Computed values

| Crystal | Space group | Case | Functional | Remark | Result |
|---|---|---|---|---|---|
| L12 scandium trialuminide | Pm-3m, No. 221 | scandium-site chromium | PBEsol | not checked against measurements | change in formation energy at a hydrostatic volume change of -1.5% -76 meV; change in formation energy at a hydrostatic volume change of +1.5% 72 meV; change in formation energy at -2% biaxial strain in the (001) plane -185 meV; change in formation energy at +2% biaxial strain in the (001) plane 125 meV; change in formation energy at -1% strain under uniaxial stress along [100] -35 meV; change in formation energy at +1% strain under uniaxial stress along [100] 28 meV |
| monoclinic hafnia | P2_1/c, No. 14 | oxygen-site carbon complexed with hafnium-site silicon, most favourable atomic arrangement for each defect charge | HSE06 | not checked against measurements | change in formation energy at a hydrostatic volume change of -1.5% (charge +2, Fermi level at the valence band top) -48 meV; change in formation energy at a hydrostatic volume change of +1.5% (charge +2, Fermi level at the valence band top) 18 meV; change in formation energy at -2% biaxial strain in the (001) plane (charge +2, Fermi level at the valence band top) -18 meV; change in formation energy at +2% biaxial strain in the (001) plane (charge +2, Fermi level at the valence band top) -183 meV; change in formation energy at -1% strain under uniaxial stress along [100] (charge +2, Fermi level at the valence band top) 50 meV; change in formation energy at +1% strain under uniaxial stress along [100] (charge +2, Fermi level at the valence band top) -56 meV |
| silicon | - | substitutional gallium impurity complexed with a sodium interstitial defect, most favourable atomic arrangement for each defect charge | HSE06 | - | change in formation energy at a hydrostatic volume change of -1.5% (charge 0) 159 meV; change in formation energy at a hydrostatic volume change of +1.5% (charge 0) -156 meV; change in formation energy at -2% biaxial strain in the (001) plane in the most favourable orientation (charge 0) 275 meV; change in formation energy at +2% biaxial strain in the (001) plane in the most favourable orientation (charge 0) -254 meV; change in formation energy at -1% strain under uniaxial stress along [110] in the most favourable orientation (charge 0) 60 meV; change in formation energy at +1% strain under uniaxial stress along [110] in the most favourable orientation (charge 0) -63 meV |
| 3C-silicon carbide | F-43m, No. 216 | carbon-site boron complexed with carbon-site boron, most favourable atomic arrangement for each defect charge | HSE06 | not checked against measurements | change in formation energy at a hydrostatic volume change of -1.5% (charge -1, Fermi level at the valence band top) 213 meV; change in formation energy at a hydrostatic volume change of +1.5% (charge -1, Fermi level at the valence band top) -212 meV; change in formation energy at -2% biaxial strain in the (001) plane in the most favourable orientation (charge -1, Fermi level at the valence band top) 136 meV; change in formation energy at +2% biaxial strain in the (001) plane in the most favourable orientation (charge -1, Fermi level at the valence band top) -603 meV; change in formation energy at -1% strain under uniaxial stress along [110] in the most favourable orientation (charge -1, Fermi level at the valence band top) -69 meV; change in formation energy at +1% strain under uniaxial stress along [110] in the most favourable orientation (charge -1, Fermi level at the valence band top) -162 meV |
| beta-silicon nitride | - | silver interstitial defect, most favourable atomic arrangement for each defect charge | HSE06 | not checked against measurements | change in formation energy at a hydrostatic volume change of -1.5% (charge +1, Fermi level at the valence band top) 99 meV; change in formation energy at a hydrostatic volume change of +1.5% (charge +1, Fermi level at the valence band top) -96 meV; change in formation energy at -2% biaxial strain in the (001) plane (charge +1, Fermi level at the valence band top) 367 meV; change in formation energy at +2% biaxial strain in the (001) plane (charge +1, Fermi level at the valence band top) -303 meV; change in formation energy at -1% strain under uniaxial stress along [100] in the most favourable orientation (charge +1, Fermi level at the valence band top) 55 meV; change in formation energy at +1% strain under uniaxial stress along [100] in the most favourable orientation (charge +1, Fermi level at the valence band top) -42 meV |
| bixbyite indium(III) oxide | Ia-3, No. 206 | indium-site scandium, most favourable atomic arrangement for each defect charge | HSE06 | not checked against measurements | change in formation energy at a hydrostatic volume change of -1.5% (charge 0) -45 meV; change in formation energy at a hydrostatic volume change of +1.5% (charge 0) 43 meV; change in formation energy at -2% biaxial strain in the (001) plane in the most favourable orientation (charge 0) -67 meV; change in formation energy at +2% biaxial strain in the (001) plane in the most favourable orientation (charge 0) 51 meV; change in formation energy at -1% strain under uniaxial stress along [110] in the most favourable orientation (charge 0) -12 meV; change in formation energy at +1% strain under uniaxial stress along [110] in the most favourable orientation (charge 0) 8 meV |
| aluminum nitride | - | carbon interstitial defect, most favourable atomic arrangement for each defect charge | HSE06 | the spin is unsure; not checked against measurements | change in formation energy at a hydrostatic volume change of -1.5% (charge 0) 262 meV; change in formation energy at a hydrostatic volume change of +1.5% (charge 0) -257 meV; change in formation energy at -2% biaxial strain in the (001) plane (charge 0) 395 meV; change in formation energy at +2% biaxial strain in the (001) plane (charge 0) -540 meV; change in formation energy at -1% strain under uniaxial stress along [100] in the most favourable orientation (charge 0) 53 meV; change in formation energy at +1% strain under uniaxial stress along [100] in the most favourable orientation (charge 0) -108 meV |
| sapphire (aluminum oxide) | - | aluminum-site carbon complexed with oxygen-site fluorine, most favourable atomic arrangement for each defect charge | HSE06 | not checked against measurements | change in formation energy at a hydrostatic volume change of -1.5% (charge +2, Fermi level at the valence band top) 74 meV; change in formation energy at a hydrostatic volume change of +1.5% (charge +2, Fermi level at the valence band top) -87 meV; change in formation energy at -2% biaxial strain in the (001) plane (charge +2, Fermi level at the valence band top) -5 meV; change in formation energy at +2% biaxial strain in the (001) plane (charge +2, Fermi level at the valence band top) 330 meV; change in formation energy at -1% strain under uniaxial stress along [100] in the most favourable orientation (charge +2, Fermi level at the valence band top) -12 meV; change in formation energy at +1% strain under uniaxial stress along [100] in the most favourable orientation (charge +2, Fermi level at the valence band top) 52 meV |